DFT results

Bi$_{2}$Sc$_{3}$Se in No. 70 by r2SCAN => volume 24.8 Å³ per atom